Simulation summary

PBEsol predicts that the Bi_Sc defect in trigonal Zr3Sc2N4 (P-3m1, trigonal) (1 of 8 replaced) has a ΔE_sub of 7.49 eV.
PET-OMat-S (machine-learned potential) predicts that tetragonal Pd2TiSc (P4/mmm, tetragonal) has a frequency of the lowest Γ-point optical mode (negative values denote imaginary frequencies) of 86.76 cm⁻¹.
PBEsol predicts that orthorhombic YGeBi (Cmcm, orthorhombic) has a ΔH_f of -0.65 eV/atom.
PBEsol predicts that a two-dimensional crystal of Mo2NbSe4Te2 has a DOS near E_F (about ±0.4 eV) of 0.439 states/eV per atom.
MACE-MPA-0 (machine-learned potential) gives the Ca_Mg defect in rhombohedral Zn2Cd3MgO6 (R3, rhombohedral) (1 of 4 replaced) a ΔE_sub of -0.64 eV.
vdW-DF3-opt2 gives a (11-20) surface slab of TlScGeCl6 (approximately 10 Å thick, indexed in the unit cell of the ordered structure) a computed band gap of 2.97 eV.
r2SCAN+rVV10 predicts that the neutral H_i defect in hexagonal MoSnTe4 (P-6m2, hexagonal) (relative to the pure elements, supercell of 24 atoms) has a formation energy E_f of 0.69 eV.
r2SCAN+D3(BJ) predicts that monoclinic Sn4S4TeSe3 (Pm, monoclinic) has a cell volume per atom of 25.6 Å^3/atom.
LDA gives orthorhombic Ni3Cu3Sb2 (Fmmm, orthorhombic) a DOS near E_F (about ±0.4 eV) of 0.617 states/eV per atom.
PBEsol gives MgNiO2 (Pmmm) a largest single-site spin moment (m_max) of 1.287 μ_B.
r2SCAN+rVV10 predicts that rhombohedral Zn6NiIrBa2 (R-3m, rhombohedral) (remark: doubtful: it includes the strain energy of another functional's geometry) has a ΔH_f of -0.30 eV/atom.
HSE06 gives the neutral Al_Ag defect in tetragonal Al2AgTi (I-4m2, tetragonal) (relative to the pure elements, supercell of 36 atoms) (remark: doubtful: it includes the strain energy of another functional's geometry) a formation energy E_f of -1.28 eV.
mBEEF gives the (10-10) surface of PtAgBi2 (P-3m1) (3.8 Å film) a computed band gap of 0.00 eV.
r2SCAN predicts that Mg3Ir2RhIn3 (P-62m) has a DOS near E_F (about ±0.4 eV) of 0.379 states/eV per atom.
LDA gives the neutral Rb_i defect in tetragonal LaRbSiC4N8 (I-4, tetragonal) (relative to the pure elements, supercell of 30 atoms) (remark: doubtful: it includes the strain energy of another functional's geometry) a formation energy E_f of 0.49 eV.
r2SCAN predicts that triclinic Sn5Si6Ge (P1, triclinic) has a computed band gap of 0.00 eV.